Computed values

Mg2Cd2CaZnO6 (Cm)
functional: PBEsol
Debye characteristic temperature from elastic data: 337.2 K

aluminum gallium nitride Al<sub>3</sub>GaN<sub>4</sub> (Pm, no. 6)
functional: PET-MAD-S 1.6 (machine-learned potential)
Debye characteristic temperature from elastic data: 827.3 K

HfTiGe<sub>2</sub>Si<sub>2</sub> (F222, no. 22)
functional: PBE
Debye characteristic temperature from elastic data: 461.3 K

Sb<sub>2</sub>SeTe<sub>2</sub> (P2<sub>1</sub>/m, no. 11)
functional: PBE
Debye characteristic temperature from elastic data: 135.6 K

PbSi<sub>3</sub>C<sub>2</sub>Ge<sub>2</sub> (Pm, no. 6)
functional: PET-MAD-S 1.6 (machine-learned potential)
remark: doubtful: it relaxed to a cell whose proportions differ from the given one's by over 8%
Debye characteristic temperature from elastic data: 323.3 K

Ti<sub>2</sub>Pt<sub>2</sub>GeSi (R3m, no. 160)
functional: PBEsol
Debye characteristic temperature from elastic data: 347.6 K

Y-Ag-In compound YAgIn (I4mm, no. 107)
functional: PBE
Debye characteristic temperature from elastic data: 220.3 K

zinc-blende SiGe (F-43m)
functional: LDA
Debye characteristic temperature from elastic data: 471.2 K